Relaxed structures from a DFT study of SiH3SiHSiH3 adsorbed on Si-terminated TaSi2(10-12) precovered with 15.7 F per nm²

They can include metastable forms and reference structures, such as a clean host or a free molecule. Learned potentials proposed many of the starting structures, and made any amorphous part.

A slab (F24H7Si63Ta27), relaxed in rev-vdW-DF2 with the first 45 atoms held:
121
Lattice="14.3049 0 0 -4.6427 10.6756 0 0 0 27.5" pbc="T T F"
Si 10.787 1.638 6
Si 6.519 2.264 6.038
Si -0.298 5.197 6
Si 9.74 5.822 6.038
Si 2.923 8.755 6
Si -1.344 9.381 6.038
Si 13.721 0.529 6.488
Si 2.636 4.087 6.488
Si 5.857 7.646 6.488
Ta 8.317 0.564 6.88
Si 4.068 1.101 6.86
Ta 11.538 4.123 6.88
Si 7.289 4.66 6.86
Ta 0.454 7.681 6.88
Si 10.509 8.218 6.86
Ta 0.257 3.004 7.31
Ta 3.478 6.563 7.31
Ta 6.698 10.121 7.31
Ta 1.67 0.107 7.74
Ta 4.891 3.665 7.74
Ta 8.112 7.224 7.74
Si 9.069 3.049 7.759
Si -2.015 6.607 7.759
Si 1.205 10.166 7.759
Si 12.182 1.921 8.132
Si 1.098 5.48 8.132
Si 4.319 9.038 8.132
Si 6.761 2.045 8.581
Si 2.493 2.671 8.62
Si 9.981 5.604 8.581
Si 5.714 6.229 8.62
Si -1.103 9.162 8.581
Si 8.935 9.788 8.62
Si 9.695 0.936 9.069
Si -1.389 4.494 9.069
Si 1.831 8.053 9.069
Si 0.042 1.508 9.442
Si 3.263 5.067 9.442
Si 6.483 8.625 9.442
Ta 4.291 0.971 9.461
Ta 7.512 4.53 9.461
Ta 10.733 8.088 9.461
Ta 10.536 3.411 9.891
Ta -0.548 6.97 9.891
Ta 2.672 10.528 9.891
Ta 11.947 0.526 10.336
Si 5.032 3.449 10.335
Ta 0.847 4.09 10.308
Si 8.268 7.019 10.285
Ta 4.082 7.66 10.337
Si -2.824 10.587 10.357
Si 8.18 2.343 10.703
Si 11.385 5.891 10.719
Si 0.289 9.432 10.703
Si 2.747 2.484 11.19
Si 12.767 3.068 11.243
Si 5.956 6.059 11.219
Si 1.701 6.666 11.249
Si 9.204 9.623 11.265
Si 4.934 10.226 11.278
Si 5.694 1.387 11.624
Si -2.17 8.526 11.589
Si 8.923 4.941 11.695
Ta 6.807 8.499 11.931
Ta 0.331 1.409 12.004
Ta 3.563 4.939 11.953
Si -0.824 5.486 12.051
Si 10.304 1.994 12.169
Si 2.436 9.034 12.172
Ta 9.781 7.355 12.34
Ta 3.367 0.259 12.4
Ta 6.598 3.846 12.363
Ta 7.912 0.916 12.819
Ta 11.184 4.444 12.852
Ta -0.076 7.918 12.875
Si 1.246 4.492 12.954
Si 12.344 0.837 13.091
Si 4.55 8.031 13.112
Si 7.447 6.286 13.317
F 0.689 2.994 13.605
F 4.026 6.449 13.611
F 7.233 9.914 13.633
Si 0.915 10.31 13.622
Si 3.949 3.478 14.026
F 3.624 1.828 14.123
Si 8.377 3.167 14.095
F 10.622 7.79 14.243
Si 0.933 0.352 14.33
F 5.575 3.376 14.438
F -2.234 10.165 14.363
F 9.765 4.096 14.496
Si -1.988 7.365 14.536
F 8.954 0.086 14.608
F 6.428 0.72 14.6
F 11.738 5.766 14.569
Si 0.836 6.184 14.593
F 12.238 3.438 14.67
F 0.673 9.2 14.861
F 9.636 9.97 15.075
Si 11.989 1.872 15.16
Si 4.42 9.183 15.179
F 3.354 3.92 15.446
F 1.275 1.385 15.506
F 2.123 6.559 15.488
F 7.929 3.016 15.643
F -0.096 5.412 15.679
Si 7.801 6.631 15.678
H 8.07 8.101 15.689
F 10.555 1.885 15.857
H 4.602 6.875 16.038
F -2.004 7.72 16.093
F 5.742 9.333 16.057
F 3.192 9.124 16.178
F 13.014 1.679 16.35
H 10.644 5.32 16.787
Si 5.753 6.261 16.777
H 5.502 4.802 16.92
Si 9.275 5.655 17.253
H 8.623 4.452 17.838
H 5.839 6.914 18.117
H 9.345 6.735 18.285

A slab (F24H7Si63Ta27), relaxed in rev-vdW-DF2 with the first 45 atoms held:
121
Lattice="14.3049 0 0 -4.6427 10.6756 0 0 0 27.5" pbc="T T F"
Si 10.787 1.638 6
Si 6.519 2.264 6.038
Si -0.298 5.197 6
Si 9.74 5.822 6.038
Si 2.923 8.755 6
Si -1.344 9.381 6.038
Si 13.721 0.529 6.488
Si 2.636 4.087 6.488
Si 5.857 7.646 6.488
Ta 8.317 0.564 6.88
Si 4.068 1.101 6.86
Ta 11.538 4.123 6.88
Si 7.289 4.66 6.86
Ta 0.454 7.681 6.88
Si 10.509 8.218 6.86
Ta 0.257 3.004 7.31
Ta 3.478 6.563 7.31
Ta 6.698 10.121 7.31
Ta 1.67 0.107 7.74
Ta 4.891 3.665 7.74
Ta 8.112 7.224 7.74
Si 9.069 3.049 7.759
Si -2.015 6.607 7.759
Si 1.205 10.166 7.759
Si 12.182 1.921 8.132
Si 1.098 5.48 8.132
Si 4.319 9.038 8.132
Si 6.761 2.045 8.581
Si 2.493 2.671 8.62
Si 9.981 5.604 8.581
Si 5.714 6.229 8.62
Si -1.103 9.162 8.581
Si 8.935 9.788 8.62
Si 9.695 0.936 9.069
Si -1.389 4.494 9.069
Si 1.831 8.053 9.069
Si 0.042 1.508 9.442
Si 3.263 5.067 9.442
Si 6.483 8.625 9.442
Ta 4.291 0.971 9.461
Ta 7.512 4.53 9.461
Ta 10.733 8.088 9.461
Ta 10.536 3.411 9.891
Ta -0.548 6.97 9.891
Ta 2.672 10.528 9.891
Ta 11.937 0.529 10.302
Si 5.063 3.43 10.334
Ta 4.051 7.633 10.295
Ta 0.867 4.087 10.359
Si 8.285 7.005 10.376
Si -2.86 10.515 10.36
Si 8.145 2.332 10.707
Si 11.404 5.893 10.7
Si 0.293 9.418 10.744
Si 2.843 2.486 11.111
Si 5.967 6.064 11.142
Si 12.805 3.123 11.178
Si 1.7 6.634 11.244
Si 9.187 9.573 11.251
Si 4.907 10.226 11.27
Si 5.642 1.335 11.653
Si 8.858 4.936 11.659
Si -2.169 8.422 11.655
Ta 3.562 4.896 11.987
Ta 6.748 8.491 11.991
Ta 0.319 1.473 12.076
Si 10.21 1.951 12.124
Si -0.808 5.587 12.109
Si 2.421 9.076 12.116
Ta 3.314 0.223 12.405
Ta 6.557 3.83 12.387
Ta 9.87 7.304 12.442
Ta 11.174 4.468 12.822
Si 12.209 0.819 12.853
Ta 7.885 0.955 12.882
Ta 0.074 7.971 12.889
Si 1.078 3.968 12.996
Si 4.461 7.986 12.994
F 4.796 3.929 13.516
Si 2.641 2.264 13.631
F 3.959 6.423 13.596
F 7.256 10.049 13.678
Si 13.01 2.92 13.817
F 6.72 5.406 14.033
Si 7.195 7.019 14.031
F 10.452 8.588 14.152
Si -2.942 10.069 14.224
F 0.319 0.325 14.318
F 8.818 6.688 14.39
Si 4.728 0.091 14.501
F 6.254 0.825 14.499
F 9.708 3.955 14.524
F 1.268 6.844 14.481
F -1.323 7.308 14.588
Si -2.476 6.023 14.679
F 4.122 8.525 14.723
Si 8.595 2.682 14.761
F 0.631 9.174 14.751
Si 1.249 5.251 14.955
Si 4.167 10.315 15.031
F 2.68 2.56 15.229
F -0.9 2.628 15.37
F 7.387 3.463 15.491
F 6.725 7.445 15.498
F 5.643 10.288 15.639
F 2.569 5.185 15.826
F -2.62 9.888 15.787
F 4.383 0.475 16.01
F 9.369 2.066 16.043
F 0.027 5.25 15.99
F 3.185 10.22 16.291
Si 11.278 6.107 16.986
H 9.792 6.304 16.998
H 11.414 2.871 17.28
H -0.635 8.189 17.371
Si 11.804 4.073 18.059
Si -1.857 7.809 18.134
H -1.038 4.063 18.342
H -2.725 8.992 18.38
H 11.054 4.11 19.35
H -1.443 7.216 19.441

A slab (F24Si60Ta27), relaxed in rev-vdW-DF2 with the first 45 atoms held:
111
Lattice="14.3049 0 0 -4.6427 10.6756 0 0 0 27.5" pbc="T T F"
Si 10.787 1.638 6
Si 6.519 2.264 6.038
Si -0.298 5.197 6
Si 9.74 5.822 6.038
Si 2.923 8.755 6
Si -1.344 9.381 6.038
Si 13.721 0.529 6.488
Si 2.636 4.087 6.488
Si 5.857 7.646 6.488
Ta 8.317 0.564 6.88
Si 4.068 1.101 6.86
Ta 11.538 4.123 6.88
Si 7.289 4.66 6.86
Ta 0.454 7.681 6.88
Si 10.509 8.218 6.86
Ta 0.257 3.004 7.31
Ta 3.478 6.563 7.31
Ta 6.698 10.121 7.31
Ta 1.67 0.107 7.74
Ta 4.891 3.665 7.74
Ta 8.112 7.224 7.74
Si 9.069 3.049 7.759
Si -2.015 6.607 7.759
Si 1.205 10.166 7.759
Si 12.182 1.921 8.132
Si 1.098 5.48 8.132
Si 4.319 9.038 8.132
Si 6.761 2.045 8.581
Si 2.493 2.671 8.62
Si 9.981 5.604 8.581
Si 5.714 6.229 8.62
Si -1.103 9.162 8.581
Si 8.935 9.788 8.62
Si 9.695 0.936 9.069
Si -1.389 4.494 9.069
Si 1.831 8.053 9.069
Si 0.042 1.508 9.442
Si 3.263 5.067 9.442
Si 6.483 8.625 9.442
Ta 4.291 0.971 9.461
Ta 7.512 4.53 9.461
Ta 10.733 8.088 9.461
Ta 10.536 3.411 9.891
Ta -0.548 6.97 9.891
Ta 2.672 10.528 9.891
Ta 11.926 0.512 10.282
Si 5.067 3.434 10.335
Ta 4.054 7.627 10.293
Ta 0.875 4.069 10.358
Si 8.269 7.01 10.356
Si -2.86 10.543 10.351
Si 8.149 2.336 10.708
Si 11.384 5.886 10.695
Si 0.311 9.425 10.742
Si 2.857 2.489 11.108
Si 5.965 6.061 11.143
Si 12.8 3.065 11.168
Si 9.193 9.614 11.241
Si 1.705 6.632 11.258
Si 4.904 10.209 11.27
Si 5.648 1.336 11.654
Si 8.866 4.955 11.652
Si -2.176 8.459 11.679
Ta 3.559 4.896 11.991
Si -0.721 5.499 12.046
Ta 6.75 8.49 11.993
Ta 0.344 1.48 12.086
Si 10.237 1.898 12.086
Si 2.451 9.076 12.094
Ta 3.316 0.221 12.406
Ta 6.572 3.832 12.385
Ta 9.796 7.353 12.409
Si 12.249 0.804 12.83
Ta 11.164 4.363 12.784
Ta 7.897 0.961 12.885
Ta 0.07 7.997 12.894
Si 1.089 3.957 13.036
Si 4.472 7.958 13
F 4.817 3.933 13.518
Si -2.242 6.622 13.459
Si 2.712 2.297 13.614
F 3.947 6.409 13.606
F 7.261 10.049 13.67
Si 13.03 2.914 13.836
F 6.755 5.391 14.031
Si 7.246 7.004 14.031
F 10.252 8.782 14.13
Si -2.98 10.122 14.254
F 0.397 0.523 14.388
F 8.866 6.657 14.388
Si 4.755 0.11 14.489
F 6.26 0.892 14.498
F 9.81 3.969 14.485
F 1.18 6.839 14.509
F -1.431 7.504 14.668
F 4.1 8.514 14.715
F 0.733 9.207 14.682
Si 8.697 2.68 14.758
Si 1.135 5.252 15.007
Si 4.174 10.302 15.027
F 2.843 2.623 15.196
F -0.954 2.594 15.394
F 7.528 3.472 15.53
F 6.764 7.44 15.488
F 5.649 10.238 15.627
F -2.628 9.881 15.794
F 2.429 5.187 15.911
F 4.405 0.431 16.007
F 9.549 2.065 15.984
F -0.135 5.238 15.959
F 3.189 10.239 16.284
